DFT results

When the reaction C6H6N* + H2O → aniline + OH* at a full inhibitor layer of aniline (bound by aniline → C6H6N* + H*; 4.5 per nm²) on clean C54-TiSi2(001) surface (surface cell area 1.57 nm²) is calculated with optB88-vdW//r2SCAN+rVV10 (remark: r2SCAN+rVV10 missed its lab check on layers' densities and losses; a higher saddle may lie on the way; a lower path may exist; the saddle may be that of another motion; the slab has a lower form), the activation barrier from the adsorbed state is 0.89 eV and the apparent barrier (transition state vs. separated reactants) is 0.08 eV.

We ran transition-state theory on r2SCAN+rVV10 on the reaction Si-H* + MoOCl4 → Si-(MoOCl4·H)* on Si(100) (2×1) reconstructed surface with every dimer atom capped by one H (A = 1.18 nm², P = 10 Pa) (remark: this method missed its lab check on sticking probabilities; a higher saddle may lie on the way; an electron probably moves on adsorption; with estimated vibrations) and found that its log10 A (s⁻¹), reaction from the adsorbed state, 250 °C is 12.2 and its log10(k/s⁻¹) from the adsorbed state at 250 °C is 6.0.

We ran transition-state theory on ωB97M-V//r2SCAN+rVV10 on the reaction [C6H6N]* + InMe3 → Me* + [C6H6N]InMe2 (InMe3 = trimethylindium) at a full inhibitor layer of aniline (bound by aniline + OH* → C6H6N* + H2O; 4.5 per nm²) on amorphous Al2O3 film surface with an areal OH density of 7.2/nm² (A = 1.11 nm², P = 10 Pa) (remark: not checked against measurements; one patch of a glass that a learned potential made; the slab has a lower form; with estimated vibrations) and found that its log10(k/s⁻¹) from the adsorbed state at 250 °C is -8.9.

When the reaction Ru(tmm)(CO)3 → Ru(tmm)(CO)2* + CO* (Ru(tmm)(CO)3 = tricarbonyl(trimethylenemethane)ruthenium) at a full inhibitor layer of imidazole (bound by imidazole → C3H3N2* + ½ H2; 6.1 per nm²) on bare Cu(111) slab (surface cell area 1.48 nm²) is calculated with r2SCAN+rVV10 (remark: not checked against measurements; a product has no bond to the surface, and might desorb; a surface atom is drawn up, over an unknown barrier), the reaction energy to the adsorbed products, relative to the separated reactants is 1.56 eV.

When the reaction O-H* + Ru(EtCp)2 → O-Ru(EtCp)* + EtCpH (Ru(EtCp)2 = bis(ethylcyclopentadienyl)ruthenium) at a full inhibitor layer of 3-hexyne (bound by hexyne + H* → C6H11*; 3.1 per nm²), less one molecule per cell, on TiN(111) surface with a full O monolayer at bulk-continuation N sites, one in three O present as O-H (A = 1.62 nm², P = 10 Pa) is calculated with transition-state theory on optB88-vdW//r2SCAN+rVV10 (remark: not checked against measurements; a higher saddle may lie on the way; no saddle was found; the products lie above the transition state; with estimated vibrations), the log10 of the reactive uptake coefficient at 250 °C is -16.0.

We ran transition-state theory on optB88-vdW//r2SCAN+rVV10 on the reaction [C6H6N]* + Hf(OiPr)4 → OiPr* + [C6H6N]Hf(OiPr)3 (Hf(OiPr)4 = tetraisopropoxohafnium) at a full inhibitor layer of aniline (bound by aniline + OH* → C6H6N* + H2O; 4.2 per nm²), less one molecule per cell, on amorphous HfO2 with 6.7 OH per nm² (1.19 nm² cell, gas at 10 Pa) (remark: not checked against measurements; crowded by its periodic images; from a constrained structure, not a true saddle; in the adsorbed product the ligand only bridges to the surface; one patch of a glass that a learned potential made; the separated products may be too high; with estimated vibrations) and found that its log10 of the net rate per site in s⁻¹ at 150 °C, for this reaction in the absence of competing ones is -0.5, its log10 of the net rate per site in s⁻¹ at 250 °C, for this reaction in the absence of competing ones is -0.1 and its log10 of the net rate per site in s⁻¹ at 350 °C, for this reaction in the absence of competing ones is -0.9.

We ran transition-state theory on HSE06-D3(BJ)//r2SCAN+rVV10 on the reaction Ru(tmm)(CO)3 → Ru(tmm)(CO)2* + CO (Ru(tmm)(CO)3 = tricarbonyl(trimethylenemethane)ruthenium) on β-Si3N4(0001) surface with 6.0 Cl atoms and 6.0 NH groups per nm² (A = 1.50 nm², P = 10 Pa) (remark: r2SCAN+rVV10 missed its lab check on sticking probabilities) and found that its Arrhenius activation energy at 250 °C, relative to the adsorbed state is 1.81 eV, its log10(k/s⁻¹) from the adsorbed state at 250 °C is -3.7, its log kb (base 10, backward reaction, s⁻¹) at 250 °C is 9.3 and its log10 of the reactive uptake coefficient at 250 °C is -17.4.

When the reaction Hf(NMe2)4 → Hf(NMe2)3* + NMe2* (Hf(NMe2)4 = tetrakis(dimethylamido)hafnium) at a full inhibitor layer of (dimethylamino)dimethyl(octyl)silane (bound by SiMe2(nOct)(NMe2) → SiC11H26N* + CH3*; 1.3 per nm²) on bare W(110) (1.48 nm² cell) is calculated with rev-vdW-DF2//r2SCAN+rVV10 (remark: not checked against measurements; a product has no bond to the surface, and might desorb; includes a rearrangement of the surface; the inhibitors move aside, over an unknown barrier), the reaction energy to the adsorbed products, relative to the separated reactants is 0.00 eV.

When the reaction RuO4 → RuO3* + O* on clean TiC(100) (surface cell area 1.21 nm²) is calculated with r2SCAN+rVV10 (remark: a structure isn't fully relaxed), the transition-state Bader charge of the reacting Ti atom is 1.85 e, the transition-state Bader charge of the reacting Ru atom is 1.58 e and the transition-state Bader charge of the reacting O atom is -0.89 e.

We ran optB88-vdW//r2SCAN+rVV10 on the reaction Mo(CO)2(NO)* + H2 → Mo(CO)(NO)(H2)* + CO (with further changes of bonds, with the co-reactant's H-H bond parted) on hydroxylated monoclinic ZrO2(-111), with 4.5 bridging OH per nm², carrying the product of O-H* + Mo(MeCp)(CO)2(NO) → O-Mo(CO)2(NO)* + MeCpH (surface cell area 1.33 nm²) (remark: not checked against measurements; the reference surface relaxed to a lower form) and found that its activation barrier from the adsorbed state is 1.08 eV, its apparent barrier (transition state vs. separated reactants) is 1.00 eV and its reaction energy to the adsorbed products, relative to the separated reactants is 0.93 eV.

When the reaction Co(iPr-amd)2 → C16H33CoN4* + H* (by C-H scission; Co(iPr-amd)2 = bis(N,N'-diisopropylacetamidinato)cobalt) on bare Ru(0001) slab (A = 1.57 nm², P = 10 Pa) is calculated with transition-state theory on r2SCAN+rVV10 (remark: this method missed its lab check on sticking probabilities; assumes that the H is carried off; the adsorbed molecule has a nearly broken bond), the log10 of the net rate per site in s⁻¹ at 150 °C, for this reaction in the absence of competing ones is 4.1, the log10 of the net rate per site in s⁻¹ at 250 °C, for this reaction in the absence of competing ones is 4.1, the log10 of the net rate per site in s⁻¹ at 350 °C, for this reaction in the absence of competing ones is 4.1 and the log10 of the net rate per site in s⁻¹ at 450 °C, for this reaction in the absence of competing ones is 4.0.

We ran transition-state theory on optB88-vdW//r2SCAN+rVV10 on the reaction Mo(C6H6)2 → Mo(C6H6)* + C6H6 on a-MoO3 with 4.1 OH/nm² (Mo native oxide model) (A = 1.46 nm², P = 10 Pa) (remark: r2SCAN+rVV10 missed its lab check on sticking probabilities; a higher saddle may lie on the way; a lower path may exist; from a constrained structure, not a true saddle; its electronic state is in doubt; one patch of a glass that a learned potential made; other bonds change too; the path was followed in a higher electronic state; with estimated vibrations) and found that its log10(k/s⁻¹) from the adsorbed state at 250 °C is 5.3.

When the reaction [C4H9O3P]H* + Hf(NMe2)4 → [C4H9O3P]Hf(NMe2)3* + HNMe2 (Hf(NMe2)4 = tetrakis(dimethylamido)hafnium) at a full inhibitor layer of butylphosphonic acid (bound by BuPO3H2 → PC4H10O3* + H*; 2.8 per nm²) on OH-terminated wz-CoO(0001), 5.7 bridge-bonded OH per nm², a model for cobalt's native oxide (surface cell area 1.40 nm²) is calculated with rev-vdW-DF2//r2SCAN+rVV10 (remark: not checked against measurements; a chelated product may be lower; a surface atom is drawn up, over an unknown barrier; this method nearly closes the oxide's gap), the reaction energy to the adsorbed products, relative to the separated reactants is -2.17 eV and the reaction energy between isolated reactants and isolated products is -1.49 eV.

When the reaction O-H* + Hf(NMe2)4 → O-Hf(NMe2)3* + HNMe2 (Hf(NMe2)4 = tetrakis(dimethylamido)hafnium) at a full inhibitor layer of bis(dimethylamino)dimethylsilane (bound by SiMe2(NMe2)2 + H* → SiC4H12N* + C2H7N; 1.9 per nm²) on disordered RuO2 layer on Ru(0001), with 3.8 OH per nm² (a model of ruthenium's native oxide) (1.57 nm² cell) is calculated with rev-vdW-DF2//r2SCAN+rVV10 (remark: not checked against measurements; its electronic state is in doubt; one patch of a glass that a learned potential made; the top may be a constrained point on the way into the layer), the apparent barrier (transition state vs. separated reactants) is 0.23 eV and the transition-state destabilization by the inhibitor (positive if raised), inhibited minus uninhibited surface at their respective best sites is 3.02 eV.

We ran transition-state theory on HSE06-D3(BJ)//r2SCAN+rVV10 on the reaction O-H* + HfCp(NMe2)3 → O-Hf(C5H5)(NMe2)2* + HNMe2 (HfCp(NMe2)3 = (cyclopentadienyl)tris(dimethylamido)hafnium) on (0001) facet of hexagonal La2O3 bearing 10.0 hydroxyl (OH) groups per square nanometer (A = 1.20 nm², P = 10 Pa) (remark: r2SCAN+rVV10 missed its lab check on sticking probabilities; includes a rearrangement of the surface; the slab has a lower form; the surface has many forms, and lower ones may exist) and found that its Arrhenius activation energy at 250 °C, relative to the adsorbed state is 0.24 eV and its log10(k/s⁻¹) from the adsorbed state at 250 °C is 11.2.

We ran ωB97M-V//r2SCAN+rVV10 on the reaction RuCpEt(CO)2 → Ru(C5H5)Et(CO)* + CO (RuCpEt(CO)2 = dicarbonyl(cyclopentadienyl)(ethyl)ruthenium) at a full inhibitor layer of acetic acid (bound by AcOH + OH* → C2H3O2* + H2O; 3.4 per nm²), less one molecule per cell, on amorphous SiO2 film surface with an areal OH density of 4.1/nm² (surface cell area 1.45 nm²) (remark: not checked against measurements; an unconfirmed saddle; one patch of a glass that a learned potential made; the slab has a lower form) and found that its apparent barrier (transition state vs. separated reactants) is 1.29 eV, its activation barrier from the adsorbed state is 2.09 eV and its transition-state destabilization by the inhibitor (positive if raised), inhibited minus uninhibited surface at their respective best sites is 0.19 eV.